Calculated properties

compound; space group; theory; cohesive energy missed by the RPA [eV atom⁻¹]
SiO2; P3121; derived from diffusion Monte Carlo on cohesion (with LDA's fixed nodes) and from the RPA on formation and cohesion (on r2SCAN's orbitals); 0.37
Al3O3N; R-3m; derived from diffusion Monte Carlo on cohesion (with LDA's fixed nodes) and from the RPA on formation and cohesion (on r2SCAN's orbitals); 0.25